Calculated properties

We ran r2SCAN+rVV10 on S-Se-Ga glass (33 at.% Se and 18 at.% Ga, balance S) (remark: a learned potential made the glass) and found that its harmonic heat capacity (100 K) is 0.270 J/(g K), its harmonic heat capacity (150 K) is 0.339 J/(g K), its harmonic heat capacity (200 K) is 0.379 J/(g K), its harmonic heat capacity (250 K) is 0.403 J/(g K), its harmonic heat capacity (300 K) is 0.418 J/(g K) and its harmonic heat capacity (400 K) is 0.435 J/(g K).
We ran r2SCAN+rVV10 on amorphous Si62B31Al7 oxide (remark: a learned potential made the glass) and found that its harmonic heat capacity (500 K) is 1.03 J/(g K) and its harmonic heat capacity (600 K) is 1.11 J/(g K).
We ran DFT-r2SCAN on glassy Co-B-P (20 at.% B and 6 at.% P, balance Co) (remark: a learned potential made the glass) and found that its harmonic heat capacity (500 K) is 0.493 J/(g K) and its harmonic heat capacity (600 K) is 0.501 J/(g K).
We ran DFT-r2SCAN on amorphous W58Ir25Fe17 (remark: a learned potential made the glass; some cells are partly ordered) and found that its harmonic heat capacity (500 K) is 0.149 J/(g K) and its harmonic heat capacity (600 K) is 0.150 J/(g K).
We ran r2SCAN+rVV10 on silicon aluminum phosphorus oxide glass (Al/(Si+Al+P) = 0.3, P/(Si+Al+P) = 0.14) (remark: a learned potential made the glass) and found that its harmonic heat capacity (100 K) is 0.265 J/(g K), its harmonic heat capacity (150 K) is 0.418 J/(g K), its harmonic heat capacity (200 K) is 0.547 J/(g K), its harmonic heat capacity (250 K) is 0.655 J/(g K), its harmonic heat capacity (300 K) is 0.745 J/(g K) and its harmonic heat capacity (400 K) is 0.882 J/(g K).
When SiC₁.₃₈₁ glass (density 2.582 g/cm³) is calculated with r2SCAN+rVV10 (remark: a learned potential made the glass), the harmonic heat capacity (500 K) is 1.05 J/(g K) and the harmonic heat capacity (600 K) is 1.12 J/(g K).
When Te-Ge-Se glass (31 at.% Ge and 13 at.% Se, balance Te) is calculated with r2SCAN+rVV10 (remark: a learned potential made the glass), the harmonic heat capacity (500 K) is 0.236 J/(g K) and the harmonic heat capacity (600 K) is 0.237 J/(g K).
We ran r2SCAN+rVV10 on ITZO glass (Sn:In:Zn = 65:21:14) (remark: a learned potential made the glass) and found that its harmonic heat capacity (500 K) is 0.445 J/(g K) and its harmonic heat capacity (600 K) is 0.459 J/(g K).